## monoclinic ZrO₂, Sc atom occupying a Zr lattice site next to the F interstitial
hybrid DFT (HSE06) results
remark: Sc_Zr–F_i(0) can rearrange into a lower defect; the host may rearrange around Sc_Zr–F_i(0); Sc_Zr–F_i can rearrange into a lower defect; the host may rearrange around Sc_Zr(+1); F_i(+1) can rearrange into a lower defect; F_i can rearrange into a lower defect
complex binding energy for Fermi level at the host's own trapped hole's level (> 0 is attractive): 0.47 eV

## monoclinic ordered Hf₀.₅Zr₀.₅O₂ (Pc), Y atom occupying a Hf lattice site next to the H interstitial, modeled as an ordered alloy
DFT (r2SCAN) results
complex binding energy for Y_{Hf} (q = 0) + Hᵢ (q = +1) → (Y_{Hf}-Hᵢ) (q = +1) (> 0 is attractive): 0.05 eV
complex binding energy for Y_{Hf} (q = -1) + Hᵢ (q = +1) → (Y_{Hf}-Hᵢ) (q = 0) (> 0 is attractive): 0.23 eV
complex binding energy for Y_{Hf} (q = -1) + Hᵢ (q = -1) → (Y_{Hf}-Hᵢ) (q = -2) (> 0 is attractive): 0.24 eV